First-principles data

| compound | space group | system | method | result |
|---|---|---|---|---|
| CsZn2BO3Cl2 | R32 | - | r²SCAN | lowest q = 0 optical phonon frequency ν_opt (minus sign if imaginary) 34.55 1/cm |
| CdAlSbSe | R3m, no. 160 | -3.6% (0001) biaxial strain | PET-OMat-S (machine-learned potential) | average volume per atom 28 Å3/atom |